First-principles data

DyP5 (P21/m), (10-2) surface, ending in half a plane of P over DyP2, from the bulk band edges
functional: DFT-r2SCAN
remark: 4f levels left out
EA: 5.4 eV

orthorhombic Ag2GeO3(100) slab (Cmc21, no. 36), AgO termination above GeO, from the bulk band edges
functional: DFT-r2SCAN
EA: 5.5 eV

trigonal ZnFeIrO6(0001) slab (P-31c, no. 163), 3 O termination above FeIr, from the bulk band edges
functional: DFT-r2SCAN
EA: 7.7 eV

tetragonal Al2BiSb(001) slab (I-42d, no. 122), a half-occupied layer of Al termination above BiSb, from the bulk band edges
functional: r2SCAN+rVV10
EA: 3.8 eV

Sr3IrO6 (P21/c), (10-1) surface, ending in O over O, from the bulk band edges
functional: DFT-r2SCAN
EA: 4.3 eV

La2O2(O2) (C2/m), (201) surface, ending in O over La, from the bulk band edges
functional: DFT-r2SCAN
EA: 1.0 eV

CaWO4 (P2/c), (010) surface, ending in 2 O over Ca, from the bulk band edges
functional: DFT-HSE06
EA: 3.3 eV

cubic Cs2RbBiF6(100) slab (Fm-3m, no. 225), RbBiF4 termination above F, from the bulk band edges
functional: DFT-HSE06
EA: -1.1 eV

La3NiAlS7 (P63), (10-10) surface, ending in S over 2 Ni, from the bulk band edges
functional: DFT-r2SCAN
EA: 4.6 eV

orthorhombic Ca2Bi2O7(110) slab (Imma, no. 74), a half-occupied layer of O termination above O and 2 O, from the bulk band edges
functional: DFT-HSE06
EA: 6.1 eV

orthorhombic Cu3VTe2Se2(021) slab (Cmm2, no. 35), V termination above Se, from the bulk band edges
functional: DFT-r2SCAN
EA: 3.6 eV

reidite (ZrSiO4), (001) surface, 2 O termination above ZrSi, from the bulk band edges
functional: DFT-r2SCAN
EA: 3.2 eV

orthorhombic Ag5SiO4(110) slab (Pnnm, no. 58), 2 O (out of Ag2O2) termination above 2 Ag (out of Ag2O2) and Si, from the bulk band edges
functional: DFT-HSE06
EA: 5.1 eV

monoclinic BaCaCuO3(100) slab (C2/m, no. 12), BaCaO2 termination above Cu2O2, from the bulk band edges
functional: DFT-HSE06
EA: 1.0 eV

molysite (FeCl3), (10-14) surface, FeCl2 termination above Cl, from the bulk band edges
functional: DFT-HSE06
EA: 6.2 eV

BaLu2O4 (Pnma), (101) surface, ending in Lu over BaO, from the bulk band edges
functional: DFT-r2SCAN
EA: 0.5 eV